Calculations on MoCoRh<sub>2</sub> in Cmcm with r²SCAN yield a d ln M/d ln V of 1.54 and a bulk modulus B of 258 GPa.
With r2SCAN+U shifted to the HSE06 gap, we obtain for Fe2HfF8 in I-42m a photon energy at which the direct absorption coefficient reaches 1 μm⁻¹ of 5.39 eV, a computed absorption threshold measured from the band-gap energy of 1.20 eV, a photon energy at which the direct absorption coefficient reaches 10 μm⁻¹ of 7.70 eV, a direct contribution to the absorption coefficient at 589 nm of 0.00 per μm and a η<sub>max</sub> of an ideal 0.5 μm thick solar cell (direct transitions only) of 0.0 %.
Calculations on Ca<sub>2</sub>Pt<sub>4</sub>InSb<sub>3</sub> in P-4m2 with r²SCAN yield a first-neighbor distance r(Pt–Sb) of 2.58 Å, a first-neighbor distance r(Pt–In) of 2.69 Å and a first-neighbor distance r(Ca–Sb) of 3.40 Å.
Calculations on PbMgNiO<sub>4</sub> in Imma with r2SCAN+U yield a T<sub>N</sub> of 17 K, a MFA critical temperature T<sub>c</sub> of 27 K, a Θ<sub>CW</sub> of -4.1 K, a spin-wave bandwidth of 13 meV, a maximum magnon propagation speed of 2.6 km s⁻¹ and a lowest magnon velocity of 1.5 km s⁻¹.
With r²SCAN, we obtain for La<sub>2</sub>Rh<sub>3</sub>PtSn<sub>4</sub> in P-4m2 a principal EFG component V<sub>zz</sub> at the La site of 4.15 ×10²¹ V/m², a La-site field-gradient asymmetry parameter of 0.01, a magnitude of the La quadrupole coupling constant of 20.7 MHz and a highest La NQR frequency of 4.43 MHz.
With r2SCAN+rVV10, we obtain for SrU<sub>2</sub>S<sub>6</sub> in P-31m a per-atom electron population of the occupied U(6d) states of 2.6, a per-atom electron population of the occupied U(5f) states of 2.8, a band center ε_5f − E<sub>VBM</sub> of occupied U states of -0.90 eV, a per-atom electron population of the occupied S(3p) states of 4.5 and a band center ε_3p − E<sub>VBM</sub> of occupied S states of -1.95 eV.
Calculations on Ba<sub>2</sub>AgO<sub>4</sub> in I4/mmm with r²SCAN yield an E<sub>form</sub> of -1.8 eV per atom.
With r²SCAN, we obtain for LaAuGa<sub>5</sub> in P4/mmm a hyperbolic bandwidth of 0.00 eV and a mean interband ε″ (800–2500 nm) of 47.